Computed values

Crystal & Space group & Case & Functional & Remark & Surface energy [J/m²] \\
\hline
In4Ni3 (001) & C2/m & t_film = 4.9 Å & HSE06 & doubtful: it includes the strain energy of another functional's geometry & 0.99 \\
ZnAg4Pd5 (110) & P4/mmm & t_film = 6.0 Å & r2SCAN & - & 1.39 \\
Ga2GeBi (110) & I-42d & t_film = 10.6 Å & r2SCAN & - & 0.52 \\
Ca3Ga2O6 & I4/mmm & (101) surface, 11.1 Å film & PET-OMAD-S (machine-learned potential) & - & 0.77 \\
MnV10 (001) & C2/m & t_film = 9.7 Å & r2SCAN & - & 2.92 \\
InAuY (10-10) & P-62m & t_film = 13.2 Å & LDA & doubtful: it includes the strain energy of another functional's geometry & 1.66 \\
ZnInScSe3 (110) & Cmcm & t_film = 3.7 Å & vdW-DF & doubtful: it includes the strain energy of another functional's geometry & 0.59 \\
Hg2Zn3Se3Te2 & Cm & (010) surface, 8.5 Å film & r2SCAN & - & 0.24 \\
FrLuS2 & P63/mmc & (11-20) surface, 6.0 Å film & PBEsol & - & 0.61 \\
Ga3CrTi4 (100) & I4/mmm & t_film = 8.5 Å & PBEsol & - & 1.92 \\
Sn2Pd4La (001) & P4_2/mnm & t_film = 8.5 Å & r2SCAN & - & 1.26 \\
Ga2Ni2LaMg (11-20) & P-3m1 & t_film = 6.3 Å & LDA & doubtful: it includes the strain energy of another functional's geometry & 1.44 \\
Ga4Au2Sr3 (010) & C2/m & t_film = 4.5 Å & r2SCAN & - & 0.84 \\
RhHfSi (010) & Pnma & t_film = 7.8 Å & LDA & doubtful: it includes the strain energy of another functional's geometry & 2.92 \\
LiCl & F-43m & (110) surface, 15.4 Å film & MACE-MPA-0 (machine-learned potential) & - & 0.22 \\
MnNi2Zn & Fm-3m & (110) surface, 4.0 Å film & PBEsol+SOC & doubtful: it includes the strain energy of another functional's geometry & 1.92 \\
TlCs4Cl5 (110) & I4 & t_film = 7.6 Å & HSE06 & - & 0.15 \\
Ni4La2P3 (100) & I-4m2 & t_film = 7.9 Å & HSE06 & doubtful: it includes the strain energy of another functional's geometry & 1.54 \\
NiPt2 (100) & I4/mmm & t_film = 6.8 Å & HSE06 & doubtful: it includes the strain energy of another functional's geometry & 1.90 \\
InAuZr (11-20) & P6_3mc & t_film = 9.1 Å & HSE06 & doubtful: it includes the strain energy of another functional's geometry & 1.64 \\
Mo3Ti4 (010) & Cm & t_film = 6.3 Å & EAM (force field) & - & 1.91 \\
Al3Ru2 (101) & I4/mmm & t_film = 6.0 Å & PBEsol & - & 2.73 \\
Pd6Ca8Sr (0001) & R-3 & t_film = 12.0 Å & PBEsol & - & 0.52 \\
AlBN2 (11-20) & R3m & t_film = 8.5 Å & LDA & doubtful: it includes the strain energy of another functional's geometry & 1.52 \\